{"formula": "Rb2MnCl5", "sg": "P4/mmm", "xc": "r2SCAN+U", "density [g cm⁻³]": 2.71, "energy relative to the most stable decomposition products [meV/atom]": 4}
{"formula": "Sr2CuO2I2", "sg": "I4/mmm", "xc": "r2SCAN+rVV10", "density [g cm⁻³]": 5.44, "energy relative to the most stable decomposition products [meV/atom]": -28, "cohesion energy [eV/atom]": 4.38}
{"formula": "KCu2F7", "sg": "Immm", "xc": "DFT (r2SCAN)", "density [g cm⁻³]": 3.88, "energy relative to the most stable decomposition products [meV/atom]": 3, "cohesion energy [eV/atom]": 3.46}
{"formula": "C36 MgNi2", "sg": "P63/mmc", "xc": "DFT (r2SCAN)", "density [g cm⁻³]": 6.13, "energy relative to the most stable decomposition products [meV/atom]": -67, "cohesion energy [eV/atom]": 3.84, "density of states at the Fermi level [per eV per atom]": 0.75}
{"formula": "YCl3", "sg": "P63/m", "expt.": "YCl3 (C2/m): density 2.67 g/cm³", "xc": "r2SCAN+D4", "density [g cm⁻³]": 3.41}
{"formula": "ZrNi4As2", "sg": "P42/mnm", "xc": "DFT (r2SCAN)", "density [g cm⁻³]": 8.58, "energy relative to the most stable decomposition products [meV/atom]": -14, "cohesion energy [eV/atom]": 4.86, "density of states at the Fermi level [per eV per atom]": 0.74}
{"formula": "Y3Cu4Si4", "sg": "Immm", "xc": "DFT (r2SCAN)", "density [g cm⁻³]": 5.71, "energy relative to the most stable decomposition products [meV/atom]": 13, "cohesion energy [eV/atom]": 4.91, "density of states at the Fermi level [per eV per atom]": 0.20}
{"formula": "Tl2Cu2SiSe4", "sg": "Ibam", "xc": "r2SCAN+rVV10", "density [g cm⁻³]": 7.01, "cohesion energy [eV/atom]": 3.59}
{"formula": "Cs2CN2", "sg": "P-3m1", "case": "non-spin-polarized", "xc": "DFT (r2SCAN)", "density [g cm⁻³]": 3.30, "cohesion energy [eV/atom]": 4.16}
{"formula": "KPtO(BO3)", "sg": "P21/m", "xc": "DFT (r2SCAN)", "density [g cm⁻³]": 5.71, "energy relative to the most stable decomposition products [meV/atom]": 75, "cohesion energy [eV/atom]": 5.03}
{"formula": "Np2Pd2In", "sg": "P4/mbm", "xc": "DFT-PBE", "density [g cm⁻³]": 11.77, "energy relative to the most stable decomposition products [meV/atom]": 119, "cohesion energy [eV/atom]": 4.23, "density of states at the Fermi level [per eV per atom]": 1.95}
{"formula": "fergusonite LuNbO4", "xc": "DFT (r2SCAN)", "density [g cm⁻³]": 7.75, "energy relative to the most stable decomposition products [meV/atom]": -105, "cohesion energy [eV/atom]": 7.11}
{"formula": "KB2H7", "sg": "Iba2", "xc": "DFT (r2SCAN)", "density [g cm⁻³]": 1.05, "cohesion energy [eV/atom]": 3.23}
{"formula": "KCu4S3", "sg": "P4/mmm", "expt.": "density 4.565 g/cm³ (tetragonal, X-ray density)", "xc": "HSEsol", "density [g cm⁻³]": 4.77, "energy relative to the most stable decomposition products [meV/atom]": 7}
{"formula": "BaSrYPaO6", "sg": "R3", "xc": "DFT (r2SCAN)", "density [g cm⁻³]": 6.52, "energy relative to the most stable decomposition products [meV/atom]": 17, "cohesion energy [eV/atom]": 6.77}
{"formula": "ZrReSi", "sg": "I4/mmm", "xc": "DFT-PBE", "density [g cm⁻³]": 9.80, "cohesion energy [eV/atom]": 6.79, "density of states at the Fermi level [per eV per atom]": 0.66}
{"formula": "ZrOSe", "sg": "R-3m", "xc": "r2SCAN+rVV10", "density [g cm⁻³]": 5.73, "cohesion energy [eV/atom]": 6.47}
{"formula": "ZrTiO4", "sg": "I41/amd", "case": "non-spin-polarized", "expt.": "ZrTiO4 (orthorhombic, Pbcn): density 5.15 g/cm³ (theoretical density from unit cell)", "xc": "DFT (r2SCAN)", "density [g cm⁻³]": 4.57, "cohesion energy [eV/atom]": 7.05}
{"formula": "Mn2O3", "sg": "Pmmn", "expt.": "Mn2O3 (bixbyite, Tl2O3 type, Ia-3): density 5.032 g/cm³ (298 K, X-ray density)", "xc": "r2SCAN+U", "density [g cm⁻³]": 4.79, "energy relative to the most stable decomposition products [meV/atom]": 70}
{"formula": "BaHfF6", "sg": "Cmme", "xc": "DFT (r2SCAN)", "density [g cm⁻³]": 6.01, "energy relative to the most stable decomposition products [meV/atom]": 9, "cohesion energy [eV/atom]": 5.89}
{"formula": "CaMg2", "sg": "P63/mmc", "xc": "DFT (r2SCAN)", "density [g cm⁻³]": 1.74, "energy relative to the most stable decomposition products [meV/atom]": -54, "cohesion energy [eV/atom]": 1.97, "density of states at the Fermi level [per eV per atom]": 0.57}
{"formula": "Eu3BN2Cl3", "sg": "C2", "xc": "DFT (r2SCAN)", "density [g cm⁻³]": 4.89, "energy relative to the most stable decomposition products [meV/atom]": 71, "cohesion energy [eV/atom]": 4.88}
{"formula": "NaZn4Sb3", "sg": "P63/mmc", "xc": "r2SCAN+rVV10", "density [g cm⁻³]": 5.53, "energy relative to the most stable decomposition products [meV/atom]": 45, "cohesion energy [eV/atom]": 2.16, "density of states at the Fermi level [per eV per atom]": 0.12}
{"formula": "NaBF4", "sg": "I-4", "expt.": "NaBF4 (Cmcm): density 2.47 g/cm³ (293.15 K)", "xc": "DFT (r2SCAN)", "density [g cm⁻³]": 2.48, "cohesion energy [eV/atom]": 4.93}
{"formula": "Nb2GaN", "sg": "P63/mmc", "xc": "DFT (r2SCAN)", "density [g cm⁻³]": 8.10, "energy relative to the most stable decomposition products [meV/atom]": 82, "cohesion energy [eV/atom]": 5.93, "density of states at the Fermi level [per eV per atom]": 0.28}
{"formula": "calcite CaCO3", "sg": "R-3c", "expt.": "density 2.71 g/cm³ (calcite, 298 K), cohesive energy 2849.3 kJ/mol (298.15 K, enthalpy of atomisation at 298 K)", "xc": "DFT (r2SCAN)", "density [g cm⁻³]": 2.71, "energy relative to the most stable decomposition products [meV/atom]": -223, "cohesion energy [eV/atom]": 6.08}
{"formula": "CsPbIO6", "sg": "P312", "xc": "r2SCAN+rVV10", "density [g cm⁻³]": 5.47, "energy relative to the most stable decomposition products [meV/atom]": 54, "cohesion energy [eV/atom]": 3.39}
{"formula": "Hf2GeSiO8", "sg": "I-4", "xc": "DFT (r2SCAN)", "density [g cm⁻³]": 8.10, "energy relative to the most stable decomposition products [meV/atom]": 41, "cohesion energy [eV/atom]": 6.77}
{"formula": "Li5Tl3Br12", "sg": "P-1", "xc": "r2SCAN+rVV10", "density [g cm⁻³]": 5.05, "cohesion energy [eV/atom]": 2.82}
{"formula": "Cd2P6O17", "sg": "P21/c", "xc": "r2SCAN+rVV10", "density [g cm⁻³]": 3.29, "energy relative to the most stable decomposition products [meV/atom]": 8, "cohesion energy [eV/atom]": 5.08}
{"formula": "KAuMoS4", "sg": "I-4", "xc": "DFT (r2SCAN)", "density [g cm⁻³]": 4.18, "cohesion energy [eV/atom]": 3.81}
{"formula": "Li2PbO3", "sg": "C2/c", "xc": "DFT-PBE", "density [g cm⁻³]": 6.68, "energy relative to the most stable decomposition products [meV/atom]": -14, "cohesion energy [eV/atom]": 4.00}